Relaxed structures from a DFT study of H2 adsorbed on Al-terminated NiAl(100)

They can include metastable forms and reference structures, such as a clean host or a free molecule. Learned potentials proposed many of the starting structures, and made any amorphous part.

A slab (Al48H2Ni36), relaxed in rev-vdW-DF2 with the first 48 atoms held:
86
Lattice="10.3862 0 0 -3.9947 9.5872 0 0 0 25" pbc="T T F"
Al 1.997 0.4 6
Al 5.992 1.198 6
Al -0.399 1.997 6
Al 3.595 2.796 6
Al 7.59 3.595 6
Al 1.198 4.394 6
Al 5.193 5.193 6
Al -1.198 5.992 6
Al 2.796 6.791 6
Al 6.791 7.59 6
Al 0.399 8.389 6
Al 4.394 9.188 6
Ni 0 0 7.44
Ni 3.995 0.799 7.44
Ni 7.989 1.598 7.44
Ni 1.598 2.397 7.44
Ni 5.593 3.196 7.44
Ni -0.799 3.995 7.44
Ni 3.196 4.794 7.44
Ni 7.19 5.593 7.44
Ni 0.799 6.392 7.44
Ni 4.794 7.19 7.44
Ni -1.598 7.989 7.44
Ni 2.397 8.788 7.44
Al 1.997 0.4 8.881
Al 5.992 1.198 8.881
Al -0.399 1.997 8.881
Al 3.595 2.796 8.881
Al 7.59 3.595 8.881
Al 1.198 4.394 8.881
Al 5.193 5.193 8.881
Al -1.198 5.992 8.881
Al 2.796 6.791 8.881
Al 6.791 7.59 8.881
Al 0.399 8.389 8.881
Al 4.394 9.188 8.881
Ni 0 0 10.321
Ni 3.995 0.799 10.321
Ni 7.989 1.598 10.321
Ni 1.598 2.397 10.321
Ni 5.593 3.196 10.321
Ni -0.799 3.995 10.321
Ni 3.196 4.794 10.321
Ni 7.19 5.593 10.321
Ni 0.799 6.392 10.321
Ni 4.794 7.19 10.321
Ni -1.598 7.989 10.321
Ni 2.397 8.788 10.321
Al 1.997 0.4 11.775
Al 5.992 1.198 11.775
Al -0.4 1.998 11.776
Al 3.595 2.796 11.775
Al 7.59 3.595 11.776
Al 1.198 4.394 11.776
Al 5.194 5.193 11.775
Al -1.198 5.991 11.776
Al 2.796 6.791 11.775
Al 6.791 7.589 11.775
Al 0.4 8.389 11.775
Al 4.394 9.187 11.775
Ni 0 -0.001 13.26
Ni 3.994 0.8 13.261
Ni 7.989 1.596 13.261
Ni 1.598 2.397 13.261
Ni 5.591 3.195 13.259
Ni -0.799 3.995 13.267
Ni 3.196 4.794 13.259
Ni 7.19 5.593 13.263
Ni 0.8 6.392 13.261
Ni 4.795 7.19 13.261
Ni -1.598 7.991 13.259
Ni 2.397 8.788 13.262
Al 1.997 0.4 14.628
Al 5.991 1.199 14.628
Al -0.4 1.996 14.628
Al 3.595 2.797 14.628
Al 7.588 3.594 14.627
Al 1.2 4.395 14.629
Al 5.193 5.192 14.628
Al -1.198 5.995 14.627
Al 2.797 6.791 14.628
Al 6.792 7.59 14.628
Al 0.399 8.389 14.628
Al 4.395 9.187 14.628
H -1.18 4.08 18.112
H -1.205 4.104 18.863

A slab (Al48H2Ni36), relaxed in rev-vdW-DF2 with the first 48 atoms held:
86
Lattice="10.3862 0 0 -3.9947 9.5872 0 0 0 25" pbc="T T F"
Al 1.997 0.4 6
Al 5.992 1.198 6
Al -0.399 1.997 6
Al 3.595 2.796 6
Al 7.59 3.595 6
Al 1.198 4.394 6
Al 5.193 5.193 6
Al -1.198 5.992 6
Al 2.796 6.791 6
Al 6.791 7.59 6
Al 0.399 8.389 6
Al 4.394 9.188 6
Ni 0 0 7.44
Ni 3.995 0.799 7.44
Ni 7.989 1.598 7.44
Ni 1.598 2.397 7.44
Ni 5.593 3.196 7.44
Ni -0.799 3.995 7.44
Ni 3.196 4.794 7.44
Ni 7.19 5.593 7.44
Ni 0.799 6.392 7.44
Ni 4.794 7.19 7.44
Ni -1.598 7.989 7.44
Ni 2.397 8.788 7.44
Al 1.997 0.4 8.881
Al 5.992 1.198 8.881
Al -0.399 1.997 8.881
Al 3.595 2.796 8.881
Al 7.59 3.595 8.881
Al 1.198 4.394 8.881
Al 5.193 5.193 8.881
Al -1.198 5.992 8.881
Al 2.796 6.791 8.881
Al 6.791 7.59 8.881
Al 0.399 8.389 8.881
Al 4.394 9.188 8.881
Ni 0 0 10.321
Ni 3.995 0.799 10.321
Ni 7.989 1.598 10.321
Ni 1.598 2.397 10.321
Ni 5.593 3.196 10.321
Ni -0.799 3.995 10.321
Ni 3.196 4.794 10.321
Ni 7.19 5.593 10.321
Ni 0.799 6.392 10.321
Ni 4.794 7.19 10.321
Ni -1.598 7.989 10.321
Ni 2.397 8.788 10.321
Al 1.998 0.399 11.776
Al 5.992 1.199 11.775
Al -0.399 1.997 11.775
Al 3.595 2.796 11.775
Al 7.59 3.595 11.775
Al 1.198 4.394 11.775
Al 5.193 5.193 11.775
Al -1.199 5.993 11.776
Al 2.796 6.791 11.775
Al 6.792 7.59 11.776
Al 0.399 8.389 11.776
Al 4.395 9.188 11.775
Ni 0 0 13.261
Ni 3.996 0.8 13.261
Ni 7.99 1.597 13.262
Ni 1.598 2.398 13.26
Ni 5.593 3.196 13.262
Ni -0.799 3.993 13.258
Ni 3.195 4.794 13.262
Ni 7.19 5.591 13.262
Ni 0.799 6.391 13.261
Ni 4.792 7.19 13.259
Ni -1.598 7.989 13.268
Ni 2.398 8.789 13.259
Al 1.998 0.402 14.628
Al 5.993 1.198 14.628
Al -0.399 1.997 14.628
Al 3.595 2.797 14.628
Al 7.591 3.594 14.628
Al 1.197 4.394 14.628
Al 5.192 5.193 14.628
Al -1.198 5.989 14.627
Al 2.796 6.792 14.628
Al 6.788 7.589 14.627
Al 0.402 8.39 14.628
Al 4.395 9.187 14.628
H -1.759 7.845 18.073
H -1.764 7.813 18.824

A slab (Al48H2Ni36), relaxed in rev-vdW-DF2 with the first 48 atoms held:
86
Lattice="10.3862 0 0 -3.9947 9.5872 0 0 0 25" pbc="T T F"
Al 1.997 0.4 6
Al 5.992 1.198 6
Al -0.399 1.997 6
Al 3.595 2.796 6
Al 7.59 3.595 6
Al 1.198 4.394 6
Al 5.193 5.193 6
Al -1.198 5.992 6
Al 2.796 6.791 6
Al 6.791 7.59 6
Al 0.399 8.389 6
Al 4.394 9.188 6
Ni 0 0 7.44
Ni 3.995 0.799 7.44
Ni 7.989 1.598 7.44
Ni 1.598 2.397 7.44
Ni 5.593 3.196 7.44
Ni -0.799 3.995 7.44
Ni 3.196 4.794 7.44
Ni 7.19 5.593 7.44
Ni 0.799 6.392 7.44
Ni 4.794 7.19 7.44
Ni -1.598 7.989 7.44
Ni 2.397 8.788 7.44
Al 1.997 0.4 8.881
Al 5.992 1.198 8.881
Al -0.399 1.997 8.881
Al 3.595 2.796 8.881
Al 7.59 3.595 8.881
Al 1.198 4.394 8.881
Al 5.193 5.193 8.881
Al -1.198 5.992 8.881
Al 2.796 6.791 8.881
Al 6.791 7.59 8.881
Al 0.399 8.389 8.881
Al 4.394 9.188 8.881
Ni 0 0 10.321
Ni 3.995 0.799 10.321
Ni 7.989 1.598 10.321
Ni 1.598 2.397 10.321
Ni 5.593 3.196 10.321
Ni -0.799 3.995 10.321
Ni 3.196 4.794 10.321
Ni 7.19 5.593 10.321
Ni 0.799 6.392 10.321
Ni 4.794 7.19 10.321
Ni -1.598 7.989 10.321
Ni 2.397 8.788 10.321
Al 1.997 0.399 11.775
Al 5.992 1.199 11.775
Al -0.4 1.997 11.775
Al 3.595 2.797 11.776
Al 7.589 3.595 11.775
Al 1.199 4.394 11.776
Al 5.192 5.193 11.776
Al -1.198 5.992 11.774
Al 2.797 6.79 11.776
Al 6.791 7.59 11.775
Al 0.4 8.388 11.775
Al 4.394 9.188 11.775
Ni 0 0 13.262
Ni 3.995 0.797 13.259
Ni 7.989 1.598 13.262
Ni 1.597 2.396 13.261
Ni 5.593 3.196 13.262
Ni -0.8 3.994 13.259
Ni 3.196 4.794 13.267
Ni 7.192 5.593 13.259
Ni 0.799 6.392 13.261
Ni 4.794 7.191 13.261
Ni -1.597 7.989 13.262
Ni 2.397 8.789 13.259
Al 1.998 0.399 14.628
Al 5.991 1.198 14.628
Al -0.4 1.998 14.628
Al 3.595 2.794 14.627
Al 7.59 3.596 14.628
Al 1.197 4.394 14.628
Al 5.196 5.194 14.627
Al -1.198 5.991 14.628
Al 2.796 6.793 14.628
Al 6.792 7.59 14.628
Al 0.4 8.389 14.628
Al 4.394 9.188 14.628
H 3.397 4.539 18.119
H 3.423 4.535 18.87

A slab (Al48H2Ni36), relaxed in rev-vdW-DF2 with the first 48 atoms held:
86
Lattice="10.3862 0 0 -3.9947 9.5872 0 0 0 25" pbc="T T F"
Al 1.997 0.4 6
Al 5.992 1.198 6
Al -0.399 1.997 6
Al 3.595 2.796 6
Al 7.59 3.595 6
Al 1.198 4.394 6
Al 5.193 5.193 6
Al -1.198 5.992 6
Al 2.796 6.791 6
Al 6.791 7.59 6
Al 0.399 8.389 6
Al 4.394 9.188 6
Ni 0 0 7.44
Ni 3.995 0.799 7.44
Ni 7.989 1.598 7.44
Ni 1.598 2.397 7.44
Ni 5.593 3.196 7.44
Ni -0.799 3.995 7.44
Ni 3.196 4.794 7.44
Ni 7.19 5.593 7.44
Ni 0.799 6.392 7.44
Ni 4.794 7.19 7.44
Ni -1.598 7.989 7.44
Ni 2.397 8.788 7.44
Al 1.997 0.4 8.881
Al 5.992 1.198 8.881
Al -0.399 1.997 8.881
Al 3.595 2.796 8.881
Al 7.59 3.595 8.881
Al 1.198 4.394 8.881
Al 5.193 5.193 8.881
Al -1.198 5.992 8.881
Al 2.796 6.791 8.881
Al 6.791 7.59 8.881
Al 0.399 8.389 8.881
Al 4.394 9.188 8.881
Ni 0 0 10.321
Ni 3.995 0.799 10.321
Ni 7.989 1.598 10.321
Ni 1.598 2.397 10.321
Ni 5.593 3.196 10.321
Ni -0.799 3.995 10.321
Ni 3.196 4.794 10.321
Ni 7.19 5.593 10.321
Ni 0.799 6.392 10.321
Ni 4.794 7.19 10.321
Ni -1.598 7.989 10.321
Ni 2.397 8.788 10.321
Al 1.997 0.399 11.775
Al 5.992 1.199 11.775
Al -0.399 1.997 11.775
Al 3.595 2.797 11.774
Al 7.59 3.595 11.775
Al 1.198 4.395 11.776
Al 5.193 5.193 11.774
Al -1.198 5.992 11.776
Al 2.796 6.791 11.775
Al 6.791 7.59 11.775
Al 0.4 8.388 11.775
Al 4.394 9.188 11.775
Ni 0.001 -0.001 13.262
Ni 3.995 0.801 13.259
Ni 7.99 1.598 13.262
Ni 1.598 2.397 13.26
Ni 5.592 3.196 13.262
Ni -0.799 3.993 13.261
Ni 3.196 4.794 13.26
Ni 7.189 5.592 13.259
Ni 0.799 6.392 13.267
Ni 4.795 7.191 13.259
Ni -1.598 7.989 13.262
Ni 2.398 8.789 13.262
Al 1.998 0.4 14.628
Al 5.992 1.199 14.628
Al -0.399 1.997 14.628
Al 3.595 2.797 14.628
Al 7.589 3.595 14.628
Al 1.198 4.393 14.629
Al 5.192 5.194 14.628
Al -1.2 5.991 14.627
Al 2.799 6.791 14.628
Al 6.791 7.589 14.628
Al 0.399 8.392 14.626
Al 4.395 9.187 14.628
H 0.696 6.797 18.092
H 0.656 6.852 18.841
